amorphous In-Ga-Zn-O (In:Ga:Zn = 1:3:6), O atom (bonded to 2 Ga and 1 Zn; 2.90 Å from the defect) at an O vacancy holding two H (charge +2; as one H on metal and a hydroxyl; the missing O was bonded to 2 Ga and 1 Zn; nearest metals Ga at 1.8 Å, Ga at 1.9 Å, Zn at 2.6 Å, Zn at 3.2 Å and Ga at 3.4 Å); HSE06 on r²SCAN geometries (remark: such values missed their lab check; a learned potential made the glass); C_Q(¹⁷O): 5.18 MHz
otherwise clean Si(001)-2×1, reaction F* + H* → HF(g) (recombinative desorption) at facing atoms of two dimer rows (Si-F and Si-H), 2.36 nm² cell; r²SCAN+rVV10 (remark: not checked against measurements; a state with two lone dangling bonds may have a lower, spin-polarized form); reaction energy including product desorption: 2.93 eV; energy of reaction to the adsorbed products (desorption not included): 2.58 eV; desorption energy of the gas-phase product: 0.35 eV
amorphous In-Ga-Zn oxide (In:Ga:Zn = 3:2:1), In atom (bonded to 6 O at 2.07 to 2.48 Å), defect-free, quenched sample 5; r2SCAN meta-GGA (remark: such values missed their lab check, which had only other elements; a learned potential made the glass); ¹¹⁵In C_Q: 283 MHz; electric field gradient asymmetry parameter: 0.42
OH-terminated amorphous InGaZnO4 (6.9 OH nm⁻²), band of the symmetric Sn-C stretch of CH3 bonded to Sn (one mode per cell) at the reacting site before the step O-SnMe3* + H2O → O-SnMe2(OH)* + CH4 (earlier: SnMe4 binds at O-H and loses Me as CH4), cell area 1.2 nm²; DFT (PBEsol) (remark: such values missed their lab check in r2SCAN+rVV10; one small patch, and a learned potential made the glass); harmonic vibrational frequency: 496 cm^-1
GeSe2 (amorphous), reaction Se-Se + HCl → Se-Cl + H-Se of one molecule with one Se-Se bond, at the bond giving the lowest saddle point located; r²SCAN on r²SCAN+rVV10 geometries (remark: barely checked against measurements; a learned potential made the glass; probably about 0.2 eV too low, to judge by coupled cluster on molecules; the attacked bond doesn't fully break); E_act with respect to the molecule's most favorable state next to the bond: 1.41 eV
2H-MoTe2 (space group P63/mmc), interstitial O; r²SCAN+rVV10 with HSE06 band edges (remark: a lower state may be missing; a charge may not be stable; a further charge may be stable); upper limit of the stable charge-state range: 0.00 e; lowest thermodynamically stable charge state: -1 e
O diffusion into the Si-terminated TaSi2(10-12) surface, O_ads → O_sub for the weakest-bound of 10 adatoms per cell (9.8 atoms nm⁻²), minimum-energy sites, subsurface site taken within the first 2.15 Å, coadsorbates staying on the surface; r²SCAN+rVV10 on rescaled rev-vdW-DF2 geometries (remark: not checked against measurements; metastable, as a structure with one of the layer's atoms under the surface lies lower; a whole plane shifted sideways, so it may depend on the slab's size); ZPE-uncorrected overall barrier: 2.37 eV
amorphous Ta2O5 with 4.7 OH per nm², C atom (in C3H7AlO; bonded to H, O and 2 C) of the adsorbed product of the step O-H* + O-AlMe(OiPr)* → (O)2Al(OiPr)* + CH4 (earlier: AlMe2(OiPr) monomer binds at O-H and loses Me as CH4), coverage 0.79 per nm²; r²SCAN on r²SCAN+rVV10 geometries (remark: one small patch, and a learned potential made the glass; the surface is metastable, as it has a lower form; the product may have lower forms); Q_Bader of C (ground state): 0.58 e; Bader charge of C with the core hole (hole charge included): -0.51 e; screening electrons gained by the adsorbate with the core hole (Bader count, which overstates charge transfer): 0.09